Simulation summary

Formula; Case; Theory; Remark; ¹⁷O quadrupolar coupling constant C_Q [MHz]; Quadrupole asymmetry parameter η
a-InGaZnO4; "O atom (bonded to 1 In and 2 Ga; 2.62 Å from the defect) at an O vacancy holding one H (charge +1; as H on metal; the missing O was bonded to 1 In, 1 Ga and 2 Zn; nearest metals Ga at 1.9 Å, In at 2.3 Å, Zn at 2.6 Å, Zn at 3.1 Å and In at 3.6 Å)"; DFT-r2SCAN; "such values missed their lab check; a learned potential made the glass; includes a lasting rearrangement of the glass"; 4.75; 0.17